| formula | space group | theory | density [g/cm³] | energy above competing phases [meV/atom] | cohesive energy [eV/atom] | states at Fermi level [per eV per atom] |
|---|---|---|---|---|---|---|
| SrNbO3 | Pnma | r²SCAN | 5.80 | -1 | 6.45 | 0.26 |